Relaxed structures from a DFT study of NH3 adsorbed on Ru(0001) precovered with 1.9 (MeCp) per nm²

They can include metastable forms and reference structures, such as a clean host or a free molecule. Learned potentials proposed many of the starting structures, and made any amorphous part.

A slab (C18H24NRu100), relaxed in rev-vdW-DF2 with the first 50 atoms held:
143
Lattice="13.5531 0 0 -6.7765 11.7373 0 0 0 22.5" pbc="T T F"
Ru 0 1.565 6
Ru 2.711 1.565 6
Ru 5.421 1.565 6
Ru 8.132 1.565 6
Ru 10.842 1.565 6
Ru -1.355 3.912 6
Ru 1.355 3.912 6
Ru 4.066 3.912 6
Ru 6.777 3.912 6
Ru 9.487 3.912 6
Ru -2.711 6.26 6
Ru 0 6.26 6
Ru 2.711 6.26 6
Ru 5.421 6.26 6
Ru 8.132 6.26 6
Ru -4.066 8.607 6
Ru -1.355 8.607 6
Ru 1.355 8.607 6
Ru 4.066 8.607 6
Ru 6.776 8.607 6
Ru -5.421 10.955 6
Ru -2.711 10.955 6
Ru 0 10.955 6
Ru 2.711 10.955 6
Ru 5.421 10.955 6
Ru 1.355 0.782 8.138
Ru 4.066 0.782 8.138
Ru 6.777 0.782 8.138
Ru 9.487 0.782 8.138
Ru 12.198 0.782 8.138
Ru 0 3.13 8.138
Ru 2.711 3.13 8.138
Ru 5.421 3.13 8.138
Ru 8.132 3.13 8.138
Ru 10.843 3.13 8.138
Ru -1.355 5.477 8.138
Ru 1.355 5.477 8.138
Ru 4.066 5.477 8.138
Ru 6.777 5.477 8.138
Ru 9.487 5.477 8.138
Ru -2.711 7.825 8.138
Ru 0 7.825 8.138
Ru 2.711 7.825 8.138
Ru 5.421 7.825 8.138
Ru 8.132 7.825 8.138
Ru -4.066 10.172 8.138
Ru -1.355 10.172 8.138
Ru 1.355 10.172 8.138
Ru 4.066 10.172 8.138
Ru 6.777 10.172 8.138
Ru -0.007 1.564 10.267
Ru 2.714 1.562 10.269
Ru 5.419 1.57 10.269
Ru 8.138 1.566 10.268
Ru 10.845 1.567 10.26
Ru -1.356 3.909 10.281
Ru 1.358 3.904 10.286
Ru 4.061 3.913 10.26
Ru 6.775 3.919 10.282
Ru 9.493 3.914 10.274
Ru -2.713 6.253 10.253
Ru -0.007 6.265 10.286
Ru 2.719 6.257 10.264
Ru 5.425 6.261 10.276
Ru 8.137 6.262 10.276
Ru -4.059 8.602 10.275
Ru -1.361 8.611 10.259
Ru 1.354 8.609 10.278
Ru 4.07 8.603 10.289
Ru 6.78 8.606 10.287
Ru -2.701 10.949 10.284
Ru 2.72 10.95 10.278
Ru 5.42 10.946 10.257
Ru -5.424 10.951 10.28
Ru 0.006 10.961 10.256
Ru 1.359 0.764 12.321
Ru 4.05 0.759 12.323
Ru 6.775 0.786 12.315
Ru 8.136 3.149 12.314
Ru 0.009 3.158 12.322
Ru -1.364 5.453 12.325
Ru 1.328 5.471 12.317
Ru 6.84 5.487 12.335
Ru 9.461 5.486 12.332
Ru 2.712 7.842 12.323
Ru 8.142 7.816 12.332
Ru 4.051 10.14 12.337
Ru -4.109 10.193 12.323
Ru 1.374 10.182 12.33
Ru 6.819 10.173 12.323
Ru 9.464 0.79 12.36
Ru 12.222 0.774 12.388
Ru 2.704 3.115 12.44
Ru 5.438 3.111 12.369
Ru 10.848 3.137 12.444
Ru 4.032 5.478 12.368
Ru -2.719 7.817 12.425
Ru 0.014 7.815 12.35
Ru 5.436 7.844 12.396
Ru -1.356 10.192 12.4
C 10.909 0.329 14.428
C 5.155 4.463 14.419
C -0.363 9.364 14.444
C 9.697 1.136 14.477
C 12.09 1.175 14.518
C 10.141 2.542 14.539
C 11.576 2.568 14.534
C 3.673 2.659 14.512
C 5.109 3.01 14.5
C 2.886 3.862 14.539
C 3.809 5.02 14.478
C -1.66 7.417 14.491
C -0.264 7.899 14.481
C -2.561 8.535 14.536
C -1.748 9.771 14.515
N 5.47 7.941 14.61
H 6.059 5.006 14.725
H 4.144 11.017 14.745
H 0.466 9.998 14.779
H 3.322 1.703 14.911
H 9.523 3.342 14.95
H -1.919 6.422 14.864
H 4.565 8.287 14.947
H 6.201 8.61 14.874
H 8.802 0.791 15
H 6.145 1.171 15.001
H -1.389 3.383 14.961
H 1.9 3.925 15.001
H 3.58 5.937 15.025
H -3.554 8.494 14.984
H -2.075 10.689 15.007
H 0.605 1.4 15.121
H 0.831 6.147 15.125
H 5.675 7.045 15.062
H 1.78 7.654 15.126
H 7.122 2.648 15.19
H 6.774 11.476 15.223
C 6.11 2.232 15.314
C 0.783 7.229 15.335
C -0.281 0.792 15.374
H -0.511 0.949 16.446
H 5.852 2.263 16.391
H 0.565 7.364 16.412

A slab (C18H24NRu100), relaxed in rev-vdW-DF2 with the first 50 atoms held:
143
Lattice="13.5531 0 0 -6.7765 11.7373 0 0 0 22.5" pbc="T T F"
Ru 0 1.565 6
Ru 2.711 1.565 6
Ru 5.421 1.565 6
Ru 8.132 1.565 6
Ru 10.842 1.565 6
Ru -1.355 3.912 6
Ru 1.355 3.912 6
Ru 4.066 3.912 6
Ru 6.777 3.912 6
Ru 9.487 3.912 6
Ru -2.711 6.26 6
Ru 0 6.26 6
Ru 2.711 6.26 6
Ru 5.421 6.26 6
Ru 8.132 6.26 6
Ru -4.066 8.607 6
Ru -1.355 8.607 6
Ru 1.355 8.607 6
Ru 4.066 8.607 6
Ru 6.776 8.607 6
Ru -5.421 10.955 6
Ru -2.711 10.955 6
Ru 0 10.955 6
Ru 2.711 10.955 6
Ru 5.421 10.955 6
Ru 1.355 0.782 8.138
Ru 4.066 0.782 8.138
Ru 6.777 0.782 8.138
Ru 9.487 0.782 8.138
Ru 12.198 0.782 8.138
Ru 0 3.13 8.138
Ru 2.711 3.13 8.138
Ru 5.421 3.13 8.138
Ru 8.132 3.13 8.138
Ru 10.843 3.13 8.138
Ru -1.355 5.477 8.138
Ru 1.355 5.477 8.138
Ru 4.066 5.477 8.138
Ru 6.777 5.477 8.138
Ru 9.487 5.477 8.138
Ru -2.711 7.825 8.138
Ru 0 7.825 8.138
Ru 2.711 7.825 8.138
Ru 5.421 7.825 8.138
Ru 8.132 7.825 8.138
Ru -4.066 10.172 8.138
Ru -1.355 10.172 8.138
Ru 1.355 10.172 8.138
Ru 4.066 10.172 8.138
Ru 6.777 10.172 8.138
Ru 10.846 1.563 10.24
Ru 0.005 1.567 10.275
Ru 2.715 1.565 10.267
Ru 5.419 1.57 10.26
Ru 8.134 1.57 10.268
Ru -1.362 3.918 10.283
Ru 1.364 3.913 10.262
Ru 4.06 3.907 10.272
Ru 6.775 3.912 10.28
Ru 9.477 3.91 10.273
Ru -2.717 6.268 10.287
Ru -0.006 6.271 10.276
Ru 2.706 6.256 10.263
Ru 5.418 6.261 10.286
Ru 8.125 6.266 10.258
Ru -4.071 8.613 10.262
Ru -1.359 8.611 10.26
Ru 1.358 8.609 10.264
Ru 4.071 8.606 10.284
Ru 6.776 8.607 10.276
Ru -2.708 10.947 10.275
Ru 5.418 10.947 10.265
Ru -5.421 10.954 10.292
Ru 0.003 10.959 10.272
Ru 2.712 10.954 10.287
Ru 1.37 0.747 12.327
Ru 12.217 0.737 12.323
Ru 4.082 0.792 12.322
Ru 6.749 0.817 12.319
Ru -0.003 3.114 12.342
Ru 5.41 3.124 12.323
Ru -1.388 5.481 12.315
Ru 4.088 5.478 12.314
Ru 6.765 5.475 12.322
Ru 9.463 5.509 12.321
Ru 2.713 7.831 12.322
Ru 8.138 7.812 12.324
Ru -4.111 10.176 12.333
Ru 1.392 10.156 12.334
Ru 4.056 10.156 12.331
Ru 6.778 10.193 12.331
Ru 9.486 0.765 12.374
Ru 10.818 3.133 12.36
Ru 1.392 5.474 12.377
Ru -2.72 7.825 12.436
Ru 0.002 7.819 12.377
Ru 5.428 7.829 12.394
Ru -1.358 10.208 12.365
Ru 2.725 3.12 12.459
Ru 8.103 3.157 12.465
C 10.402 1.638 14.418
C 0.296 4.478 14.416
C -0.28 9.283 14.423
C 9.062 1.085 14.477
C 8.134 2.235 14.538
C 1.756 2.65 14.527
C 0.335 3.026 14.463
C 10.332 3.097 14.472
C 1.651 5 14.494
C -1.974 7.658 14.538
C -0.505 7.85 14.485
C -2.59 8.959 14.504
C -1.545 10.001 14.5
C 8.895 3.454 14.575
C 2.568 3.835 14.591
N 5.467 7.875 14.604
H 11.284 1.07 14.732
H -0.587 5.054 14.71
H 0.668 9.742 14.733
H 2.084 1.684 14.919
H 5.628 8.841 14.911
H -3.595 9.16 14.884
H 8.848 0.136 14.972
H 7.137 2.161 14.977
H -0.436 2.431 14.953
H 11.077 3.671 15.033
H 8.948 5.594 14.981
H 1.883 5.928 15.024
H -2.437 6.796 15.02
H 0.18 7.197 15.028
H 6.222 7.28 14.96
H 4.57 7.552 14.98
H 4.162 0.065 15.05
H 4.468 4.768 15.068
H 5.93 0.192 15.181
H 4.444 3.008 15.285
C 8.462 4.671 15.348
H 7.373 4.822 15.269
C -1.7 11.25 15.329
C 3.839 3.921 15.394
H 8.726 4.548 16.416
H -1.762 10.999 16.406
H 3.6 4.058 16.467

A slab (C18H24NRu100), relaxed in rev-vdW-DF2 with the first 50 atoms held:
143
Lattice="13.5531 0 0 -6.7765 11.7373 0 0 0 22.5" pbc="T T F"
Ru 0 1.565 6
Ru 2.711 1.565 6
Ru 5.421 1.565 6
Ru 8.132 1.565 6
Ru 10.842 1.565 6
Ru -1.355 3.912 6
Ru 1.355 3.912 6
Ru 4.066 3.912 6
Ru 6.777 3.912 6
Ru 9.487 3.912 6
Ru -2.711 6.26 6
Ru 0 6.26 6
Ru 2.711 6.26 6
Ru 5.421 6.26 6
Ru 8.132 6.26 6
Ru -4.066 8.607 6
Ru -1.355 8.607 6
Ru 1.355 8.607 6
Ru 4.066 8.607 6
Ru 6.776 8.607 6
Ru -5.421 10.955 6
Ru -2.711 10.955 6
Ru 0 10.955 6
Ru 2.711 10.955 6
Ru 5.421 10.955 6
Ru 1.355 0.782 8.138
Ru 4.066 0.782 8.138
Ru 6.777 0.782 8.138
Ru 9.487 0.782 8.138
Ru 12.198 0.782 8.138
Ru 0 3.13 8.138
Ru 2.711 3.13 8.138
Ru 5.421 3.13 8.138
Ru 8.132 3.13 8.138
Ru 10.843 3.13 8.138
Ru -1.355 5.477 8.138
Ru 1.355 5.477 8.138
Ru 4.066 5.477 8.138
Ru 6.777 5.477 8.138
Ru 9.487 5.477 8.138
Ru -2.711 7.825 8.138
Ru 0 7.825 8.138
Ru 2.711 7.825 8.138
Ru 5.421 7.825 8.138
Ru 8.132 7.825 8.138
Ru -4.066 10.172 8.138
Ru -1.355 10.172 8.138
Ru 1.355 10.172 8.138
Ru 4.066 10.172 8.138
Ru 6.777 10.172 8.138
Ru 10.847 1.563 10.239
Ru 0.005 1.567 10.274
Ru 2.716 1.565 10.267
Ru 5.419 1.57 10.26
Ru 8.134 1.57 10.266
Ru -1.362 3.918 10.285
Ru 1.365 3.913 10.262
Ru 4.06 3.908 10.271
Ru 6.775 3.913 10.28
Ru 9.477 3.91 10.275
Ru -2.717 6.267 10.285
Ru -0.006 6.271 10.275
Ru 2.707 6.256 10.263
Ru 5.417 6.261 10.287
Ru 8.126 6.266 10.259
Ru -4.069 8.613 10.262
Ru -1.36 8.613 10.261
Ru 1.358 8.609 10.264
Ru 4.071 8.607 10.285
Ru 6.776 8.607 10.276
Ru -2.707 10.947 10.275
Ru 5.418 10.947 10.265
Ru -5.42 10.953 10.292
Ru 0.003 10.961 10.272
Ru 2.712 10.954 10.285
Ru 1.371 0.746 12.327
Ru 12.217 0.736 12.324
Ru 4.085 0.791 12.322
Ru 6.749 0.819 12.32
Ru -0.001 3.112 12.335
Ru 5.41 3.126 12.322
Ru -1.386 5.486 12.314
Ru 4.086 5.48 12.313
Ru 6.765 5.476 12.322
Ru 9.462 5.511 12.321
Ru 2.714 7.831 12.323
Ru 8.141 7.814 12.324
Ru -4.109 10.176 12.33
Ru 1.389 10.162 12.333
Ru 4.056 10.159 12.33
Ru 6.779 10.194 12.331
Ru 9.489 0.77 12.366
Ru 10.82 3.135 12.366
Ru 1.387 5.473 12.386
Ru -2.718 7.828 12.444
Ru 0.004 7.821 12.368
Ru 5.428 7.83 12.395
Ru -1.357 10.209 12.373
Ru 2.727 3.12 12.455
Ru 8.104 3.16 12.466
C 10.443 1.705 14.411
C 0.345 4.548 14.423
C -0.301 9.33 14.423
C 9.12 1.105 14.47
C 8.157 2.223 14.535
C 1.734 2.665 14.517
C 0.328 3.092 14.453
C 10.323 3.157 14.476
C 1.714 5.016 14.507
C -1.929 7.639 14.538
C -0.468 7.885 14.476
C -2.597 8.912 14.518
C -1.591 9.996 14.511
C 8.875 3.469 14.579
C 2.591 3.818 14.592
N 5.474 7.875 14.605
H 11.342 1.162 14.72
H -0.516 5.151 14.726
H 0.63 9.823 14.732
H 2.025 1.683 14.901
H 5.511 8.852 14.914
H -3.603 9.073 14.912
H 4.052 0.025 15.046
H 8.944 0.154 14.977
H 7.161 2.114 14.97
H -0.458 2.532 14.962
H 11.055 3.759 15.026
H 8.872 5.601 15.017
H 1.986 5.941 15.022
H -2.358 6.753 15.01
H 0.244 7.263 15.023
H 4.632 7.435 14.99
H 6.305 7.383 14.95
H 4.526 4.67 15.082
H 5.815 0.21 15.193
H 4.429 2.91 15.284
H 7.311 4.79 15.27
C -1.794 11.241 15.334
C 3.862 3.847 15.399
C 8.401 4.664 15.363
H 8.652 4.53 16.433
H -1.86 10.991 16.411
H 3.626 3.983 16.473

A slab (C18H24NRu100), relaxed in rev-vdW-DF2 with the first 50 atoms held:
143
Lattice="13.5531 0 0 -6.7765 11.7373 0 0 0 22.5" pbc="T T F"
Ru 0 1.565 6
Ru 2.711 1.565 6
Ru 5.421 1.565 6
Ru 8.132 1.565 6
Ru 10.842 1.565 6
Ru -1.355 3.912 6
Ru 1.355 3.912 6
Ru 4.066 3.912 6
Ru 6.777 3.912 6
Ru 9.487 3.912 6
Ru -2.711 6.26 6
Ru 0 6.26 6
Ru 2.711 6.26 6
Ru 5.421 6.26 6
Ru 8.132 6.26 6
Ru -4.066 8.607 6
Ru -1.355 8.607 6
Ru 1.355 8.607 6
Ru 4.066 8.607 6
Ru 6.776 8.607 6
Ru -5.421 10.955 6
Ru -2.711 10.955 6
Ru 0 10.955 6
Ru 2.711 10.955 6
Ru 5.421 10.955 6
Ru 1.355 0.782 8.138
Ru 4.066 0.782 8.138
Ru 6.777 0.782 8.138
Ru 9.487 0.782 8.138
Ru 12.198 0.782 8.138
Ru 0 3.13 8.138
Ru 2.711 3.13 8.138
Ru 5.421 3.13 8.138
Ru 8.132 3.13 8.138
Ru 10.843 3.13 8.138
Ru -1.355 5.477 8.138
Ru 1.355 5.477 8.138
Ru 4.066 5.477 8.138
Ru 6.777 5.477 8.138
Ru 9.487 5.477 8.138
Ru -2.711 7.825 8.138
Ru 0 7.825 8.138
Ru 2.711 7.825 8.138
Ru 5.421 7.825 8.138
Ru 8.132 7.825 8.138
Ru -4.066 10.172 8.138
Ru -1.355 10.172 8.138
Ru 1.355 10.172 8.138
Ru 4.066 10.172 8.138
Ru 6.777 10.172 8.138
Ru 9.488 3.909 10.238
Ru 0 1.563 10.292
Ru 2.714 1.556 10.276
Ru 5.427 1.567 10.276
Ru 8.134 1.565 10.301
Ru 10.839 1.558 10.28
Ru -1.35 3.914 10.277
Ru 1.36 3.911 10.266
Ru 4.061 3.918 10.261
Ru 6.78 3.919 10.27
Ru -2.717 6.266 10.28
Ru 0.01 6.259 10.261
Ru 2.706 6.251 10.268
Ru 5.418 6.258 10.28
Ru 8.12 6.26 10.269
Ru -4.075 8.615 10.288
Ru -1.362 8.618 10.275
Ru 1.347 8.604 10.271
Ru 4.063 8.608 10.284
Ru 6.773 8.611 10.265
Ru -5.426 10.96 10.261
Ru -2.715 10.958 10.26
Ru 0.003 10.963 10.256
Ru 2.714 10.952 10.283
Ru 5.418 10.954 10.262
Ru 1.313 0.784 12.332
Ru 6.787 0.766 12.334
Ru 12.215 0.783 12.329
Ru 0.013 3.092 12.326
Ru 2.725 3.138 12.323
Ru 10.872 3.108 12.316
Ru 5.39 3.165 12.316
Ru -1.358 5.46 12.339
Ru 4.052 5.472 12.324
Ru -2.744 7.83 12.313
Ru 2.74 7.842 12.317
Ru 5.399 7.842 12.327
Ru 8.111 7.855 12.321
Ru 4.08 10.145 12.331
Ru 1.365 10.154 12.318
Ru 6.75 10.164 12.334
Ru 9.497 0.745 12.396
Ru 4.064 0.815 12.372
Ru 8.112 3.127 12.378
Ru 9.463 5.482 12.354
Ru 0.03 7.818 12.376
Ru -4.076 10.173 12.435
Ru -1.353 10.166 12.376
Ru 1.369 5.464 12.455
Ru 6.744 5.504 12.46
C 9.011 3.972 14.407
C -1.039 6.857 14.416
C -1.666 11.654 14.425
C 3.833 0.61 14.507
C 7.654 3.452 14.472
C 6.757 4.628 14.539
C 0.407 5.016 14.525
C -1.012 5.403 14.459
C 8.976 5.435 14.46
C 0.319 7.366 14.494
C -3.329 9.998 14.536
C -1.864 10.213 14.481
C -3.97 11.286 14.507
N 9.619 0.614 14.608
C 7.549 5.826 14.565
C 1.227 6.195 14.59
H 6.046 0.393 14.744
H 9.892 3.408 14.733
H -1.918 7.438 14.712
H 10.596 0.749 14.888
H 0.727 4.048 14.918
H 7.654 7.975 14.917
H 2.567 11.399 14.872
H -4.978 11.466 14.891
H 2.734 2.397 15.047
H 7.39 2.522 14.984
H 5.761 4.579 14.985
H -1.785 4.818 14.96
H 9.732 5.986 15.03
H 0.568 8.299 15.005
H -3.777 9.126 15.015
H -1.169 9.575 15.032
H 9.029 1.284 15.112
H 3.121 7.137 15.08
H 4.498 2.551 15.187
H 6.065 7.258 15.233
C 3.655 1.858 15.332
H 3.114 5.367 15.254
C 7.147 7.073 15.307
C 2.505 6.274 15.385
H 3.589 1.609 16.409
H 7.419 6.973 16.376
H 2.269 6.385 16.461
